DFT results

crystal & system & functional & remark & result \\
\hline
gas-phase dissociative ionization e⁻ + SiMe(CF3) → SiMe + CF3⁺ + 2 e⁻ & - & r²SCAN-D4//ωB97X-D3(BJ) & not checked against measurements & 0 K thermochemical limit for the reaction 12.00 eV \\
amorphous InGaZnO4 & O atom (bonded to 3 In and 1 Ga; 3.47 Å from the defect) at interstitial H (charge +1; as a hydroxyl; nearest metals Ga at 2.3 Å, In at 2.6 Å, Ga at 2.6 Å, Zn at 2.7 Å and Ga at 2.9 Å) & LAK on r²SCAN geometries & such values missed their lab check; a learned potential made the glass & ¹⁷O C_Q -1.61 MHz \\